Calculated properties

* orthorhombic Ba₆Mg₇F₂₆ [Immm, #71]: r2SCAN static permittivity 10.8